Simulation summary

reaction Ir(MeCp)(cod)* → Ir(cod)* + (MeCp)* on Ir(100), cod: 1,5-cyclooctadiene by r2SCAN+rVV10//rev-vdW-DF2 (remark: this method puts whole depositions too far uphill) -> reaction energy with each species adsorbed separately -4.36 eV
AlH₂(N(CH₃)₂)(ads) → AlH(N(CH₃)₂)(ads) + H(ads) on NiAl(100) (Al-terminated) by optB88-vdW//rev-vdW-DF2 (remark: this method puts whole depositions too far uphill) -> reaction energy with each species adsorbed separately 0.05 eV